Calculated properties

When a (001) slab of In2Ca4O [I41/amd] (6.8 Å thick layer) is calculated with HISS (remark: doubtful), the electron work function is 3.14 eV.